[r2SCAN ΔSCF on r2SCAN+rVV10 geometries] dehydrated amorphous SiO2 with strained, exposed Si sites and 1.4 free OH/nm², surface O atom (bonded to Si, and to Si of the adsorbate; 2.5 Å below the adsorbate-free surface's top heavy atom) beside reacted trisilylamine (split into H6NSi2 (on Si) and SiH3 (on O)), coverage 0.69 per nm² (remark: its lab check passed, but had no case like this; one small patch, and a learned potential made the glass; the surface is metastable, as it has a lower form; other products may be lower): core-level O 1s binding energy (from the vacuum level of the adsorbate-free surface, calibrated to one measured line) = 537.80 eV, core-level O 1s binding-energy shift (relative to the substrate's own line) = -0.37 eV, initial-state part of the O 1s shift (relative to the substrate's own line) = -0.18 eV, final-state (screening) part of the O 1s shift (relative to the substrate's own line) = -0.19 eV